{"compound": "one N atom replacing one O atom in a-InGaZnO4", "system": "charge 0, with N bonded to Ga at 1.90 Å, Zn at 1.99 Å, In at 2.18 Å", "method": "DFT-r2SCAN", "remark": "a learned potential made the glass", "atoms-in-molecules (AIM) charge on that nitrogen atom [e]": -1.12}
{"compound": "N_O in amorphous In-Zn oxide (In:Zn = 1:5)", "system": "charge 0, with N bonded to Zn at 2.01 Å, Zn at 2.03 Å, Zn at 2.05 Å, In at 2.27 Å", "method": "DFT-r2SCAN", "remark": "a learned potential made the glass", "atoms-in-molecules (AIM) charge on that nitrogen atom [e]": -1.24}